HSE06 on r2SCAN geometries gives an O atom (bonded to 2 In and 1 Ga; 3.30 Å from the defect) at an O vacancy holding one H (charge -1; as H on metal; the missing O was bonded to 2 Ga and 1 Zn; nearest metals In at 2.0 Å, In at 2.1 Å, In at 2.4 Å, Ga at 2.8 Å and Ga at 3.5 Å) in am-InGaZnO4 (remark: such values missed their lab check; a learned potential made the glass; it may ionize in a larger cell; metals trap two of the electrons, and in HSE06 such forms are almost never as stable as charge +1) a quadrupole coupling C_Q of ¹⁷O of 5.55 MHz.